OFR2 gives Al1 Fe2 Ge1 (P4/mmm, no. 123) a calculated bandgap of 0.0 eV.
HSEsol predicts that Ag1 Cs1 Mg1 O2 (Cmme, no. 67) has a calculated bandgap of 2.4 eV.
GW (G₀W₀@r2SCAN) gives ordered Sn0.75Ge0.25O2 (P-4m2, no. 115) a calculated bandgap of 3.1 eV.
DFT (PBEsol) gives In4AlPAs4 (Imm2) (at 1.5 GPa) a calculated bandgap of 0.3 eV.
hybrid DFT (HSE06) predicts that F1 H2 Na3 (I4/mmm, no. 139) has a calculated bandgap of 5.1 eV.
RS-DDH gives Cs1 La1 S2 (R3m, no. 160) a calculated bandgap of 4.1 eV.
DFT (r2SCAN) gives delafossite YCuO2 (R-3m, no. 166) a calculated bandgap of 2.9 eV. In the lab, YCuO2 (phase not stated) shows an optical gap of 3.5 eV.
HSE12 predicts that Ga1 Na1 O4 Zn2 (I-42m, no. 121) (+2% biaxial strain in (110), no Poisson relaxation) has a calculated bandgap of 3.7 eV.
LMBJ gives ordered Si0.5Ge0.5 (Imm2, no. 44) (under 1.5 GPa pressure) a calculated bandgap of 0.6 eV. In experiments on Si0.5Ge0.5 (alloy, amorphous), the optical gap is 1.43 eV (film, hydrogenated a-Si,Ge:H, about 50 at.% Ge, magnetron sputtered, Tauc plot).
HSEsol+SOC gives Ga2 Si2 Y1 (P-3m1, no. 164) a calculated bandgap of 0.0 eV.
LDA (VWN) gives Se4 Sn2 Te2 Ti1 (C2/m, no. 12) (under 6 GPa pressure) a calculated bandgap of 0.0 eV.
MS0 predicts that As1 In4 N3 (Pmm2, no. 25) has a calculated bandgap of 0.0 eV.